Computed values

Rh$_4$LaCsGe$_4$ [P4/nmm, tetragonal] was studied in r²SCAN, where its volume equals 22.0 Å3/atom.

Cd$_2$Pd$_{11}$Ba$_4$ [R-3m, rhombohedral] was studied in r²SCAN, where its E$_f$ equals -0.50 eV/atom.